compound & space group & functional & crystal density [g/cm^3] & formation energy ΔE$_{cp}$ relative to the most competing phases [meV/atom] & E$_{coh}$ per atom [eV atom⁻¹] & total density of states (TDOS) at E$_{F}$ [per eV per atom] \\
\hline
V$_{3}$P$_{5}$ & Cm & DFT-r2SCAN & 4.77 & 24 & 4.57 & 0.16 \\
NbMoCH & P4/mmm & DFT-r2SCAN & 8.22 & 133 & 5.76 & 0.41 \\